BiSb3Te6 [Pm] / LDA (VWN) (remark: doubtful: it includes the strain energy of another functional's geometry) / E_mix (ref. Bi2Te3 and Sb2Te3, both R-3m): 1.404 meV/atom